DFT results

With r²SCAN+rVV10, we obtain for C$_{15}$H$_{16}$N$_2$ (space group P-1) an elastic constant C$_{24}$ of -1.4 GPa, an elastic constant C$_{25}$ of 0.7 GPa, an elastic constant C$_{26}$ of -0.3 GPa, an elastic constant C$_{34}$ of 3.0 GPa, an elastic constant C$_{35}$ of -3.8 GPa and an elastic constant C$_{36}$ of -0.9 GPa.
With DFT (r2SCAN), we obtain for YP7 (space group P21/c) an elastic constant C$_{11}$ of 125 GPa, an elastic constant C$_{12}$ of 30.9 GPa, an elastic constant C$_{13}$ of 44.8 GPa, an elastic constant C$_{22}$ of 109 GPa, an elastic constant C$_{23}$ of 36.0 GPa and an elastic constant C$_{33}$ of 114 GPa.